First-principles data

At the ωB97X-V level, a gas-phase ligand-exchange intermediate (reactants Co(CH2CHCH2)(CO)3 + TiCl4, products CoCl(CO)3 + Ti(CH2CHCH2)Cl3) (singlet state, old and new bonds both present) shows a d(Ti–C) for the bond formed by the reaction of 2.60 Å and a Mayer bond order of the Ti–C bond formed in the reaction of 0.56.
At the ωB97X-D3(BJ) level, the transition state of the gas-phase ligand exchange TiCpCl3 + Al(CH3)3 → Ti(CH3)Cl3 + Al(CH3)2Cp (step 2 of 2 along the singlet reaction coordinate) shows a Ti–C distance (bond broken in the reaction) of 3.81 Å, a MBO(Ti–C) for the bond broken during the reaction of 0.02, an Al–C distance (bond broken in the reaction) of 2.54 Å, a MBO(Al–C) for the bond broken during the reaction of 0.28, a d(Ti–C) for the bond formed by the reaction of 2.03 Å and a Mayer bond order of the Ti–C bond formed in the reaction of 1.09.